Simulation summary

At the transition-state theory on r2SCAN+rVV10 level, the reaction HfCpCl3 → Hf(C5H5)Cl2* + Cl* (HfCpCl3 = trichloro(cyclopentadienyl)hafnium) at a full inhibitor layer of aniline (bound by aniline → C6H6N* + ½ H2; 2.7 per nm²) on clean W(110) surface (surface cell area 1.48 nm², p = 10 Pa) (remark: not checked against measurements; from a constrained structure, not a true saddle; the top may be a constrained point on the way into the layer; with estimated vibrations) shows an Arrhenius activation energy at 250 °C, relative to the adsorbed state of 0.16 eV, a log10 of the pre-exponential factor for the reaction from the adsorbed state in s⁻¹ at 250 °C of 12.2, a log10 of the rate constant from the adsorbed state in s⁻¹ at 250 °C of 10.7, a base-10 logarithm of the reverse rate coefficient in s⁻¹ at 250 °C of 9.4 and a log10 of the one-way (forward) rate per site in s⁻¹ at 250 °C, with no reverse reaction of 3.3.
At the transition-state theory on optB88-vdW//r2SCAN+rVV10 level, the reaction C3H8ClSi* + H2O → SiMe3Cl + OH* at a full inhibitor layer of chlorotrimethylsilane (bound by SiMe3Cl → SiC3H8Cl* + ½ H2; 2.5 per nm²) on clean Ru(0001) surface (surface cell area 1.57 nm², p = 10 Pa) (remark: r2SCAN+rVV10 missed its lab check on layers' densities and losses; a barrierless path may exist; a higher saddle may lie on the way; includes a rearrangement of the surface; other bonds change too; some of the layer's molecules broke further as it was packed) shows an Arrhenius activation energy at 250 °C, relative to the adsorbed state of 0.39 eV and a log10 of the rate constant from the adsorbed state in s⁻¹ at 250 °C of 8.8.
According to transition-state theory on r2SCAN+rVV10, the reaction Mo(cht)(CO)3 → Mo(cht)(CO)2* + CO* (Mo(cht)(CO)3 = tricarbonyl(cycloheptatriene)molybdenum) at a full inhibitor layer of acetic acid (bound by AcOH → C2H3O* + O* + ½ H2; 3.9 per nm²), less one molecule per cell, on clean Mo(110) surface (surface cell area 1.54 nm², p = 10 Pa) (remark: not checked against measurements; a higher saddle may lie on the way; with estimated vibrations) has an Arrhenius activation energy at 250 °C, relative to the adsorbed state of 0.33 eV, a log10 of the pre-exponential factor for the reaction from the adsorbed state in s⁻¹ at 250 °C of 13.1, a log10 of the rate constant from the adsorbed state in s⁻¹ at 250 °C of 9.9, a base-10 logarithm of the reverse rate coefficient in s⁻¹ at 250 °C of 8.9 and a log10 of the one-way (forward) rate per site in s⁻¹ at 250 °C, with no reverse reaction of 4.1.
At the transition-state theory on HSE06-D3(BJ)//r2SCAN+rVV10 level, the reaction Ru(tmm)(CO)3 → Ru(tmm)(CO)2* + CO (Ru(tmm)(CO)3 = tricarbonyl(trimethylenemethane)ruthenium) on hydroxylated rutile SnO2(110), with 4.7 terminal OH and 4.7 bridging OH per nm² (1.29 nm² cell, gas at 10 Pa) (remark: r2SCAN+rVV10 missed its lab check on sticking probabilities; sensitive to the slab's thickness; with estimated vibrations) shows an Arrhenius activation energy at 250 °C, relative to the adsorbed state of 1.65 eV, a log10 of the rate constant from the adsorbed state in s⁻¹ at 250 °C of -2.6, a base-10 logarithm of the reverse rate coefficient in s⁻¹ at 250 °C of 6.8 and a log10 of the reactive sticking probability at 250 °C of -14.8.